Calculated properties

r²SCAN run on InGaZnO4 in a low-density amorphous state at 5.53 g/cm³, O atom (bonded to 1 Ga and 2 Zn; 2.62 Å from the defect) at interstitial H (charge -1; as H on metal; nearest metals Zn at 1.7 Å, Zn at 1.9 Å, Zn at 2.1 Å, Ga at 2.7 Å and Zn at 2.7 Å) (remark: not checked against measurements; a learned potential made the glass; usually not the lowest form at this charge; without the cell's charged background, about 0.2 eV higher per unit of positive charge; with the core hole its sign may differ) finished: initial-state oxygen 1s core-electron binding energy minus its mean value in the film without defects = -0.60 eV, change in the atom's initial-state O 1s binding energy on introducing the defect = -0.22 eV